- Ga3N2P (space group Cmc2_1): GGA-PBEsol formation enthalpy -0.41 eV/atom
- Ta-Nb-Mo compound TaNbMo2 (space group Cmm2): HSE (remark: doubtful: it includes the strain energy of another functional's geometry) formation enthalpy -0.07 eV/atom
- Fr3KCl4 (space group Cmmm): HSE formation enthalpy -1.98 eV/atom
- Ag-Au-Cu-Sn compound AgAuCuSn (space group P3m1): rev-vdW-DF2 (remark: doubtful: it includes the strain energy of another functional's geometry) formation enthalpy 0.12 eV/atom
- Ti-Nb-Mo compound Ti2NbMo3 (space group Amm2): r²SCAN-L (remark: doubtful: it includes the strain energy of another functional's geometry) formation enthalpy -0.11 eV/atom
- Cd2Pb2PAs3 (space group C2): LDA (remark: doubtful: it includes the strain energy of another functional's geometry) formation enthalpy 0.09 eV/atom
- Ti4Bi3Sb (space group R3): MS2 (remark: doubtful: it includes the strain energy of another functional's geometry) formation enthalpy -0.31 eV/atom
- SnB2O3F2 (space group P31m), free-standing 2D crystal, 1-layer slab: optB88-vdW (remark: doubtful: it includes the strain energy of another functional's geometry) formation enthalpy -2.35 eV/atom